1. AgCo2SeCl3 [P2221]: r2SCAN density 3.79 g/cm³
2. sodium osmium tungsten oxide (NaOsWO6) [P21/m, No. 11]: r2SCAN+rVV10 density 7.65 g/cm³, energy above competing phases 17 meV/atom, cohesive energy 5.77 eV/atom, states at Fermi level 0.13 per eV per atom
3. iron titanium chloride (Fe2TiCl6) [C2/m, No. 12]: r2SCAN+U+rVV10 density 3.13 g/cm³, energy above competing phases 17 meV/atom
4. Si(TeO3)2 [P21]: r2SCAN+rVV10 density 5.53 g/cm³, energy above competing phases 113 meV/atom, cohesive energy 4.64 eV/atom
5. manganese thorium nitride (Mn2Th3N6) [I4/mmm, No. 139]: r2SCAN density 9.56 g/cm³, cohesive energy 6.18 eV/atom
6. sodium palladium oxide (Na2PdO3) [C2/m, No. 12]: r2SCAN+rVV10 density 5.10 g/cm³, energy above competing phases -189 meV/atom, cohesive energy 3.83 eV/atom; vs observed: Na2PdO3 (hexagonal, α-NaFeO2 type, R-3m): density = 4.92 g/cm³ (X-ray density, X-ray diffraction)
7. chromium molybdenum fluoride (CrMoF6) [Fm-3m, No. 225]: r2SCAN+U density 3.51 g/cm³, energy above competing phases 34 meV/atom
8. TeS2 [Pbca]: r2SCAN+D4 density 3.66 g/cm³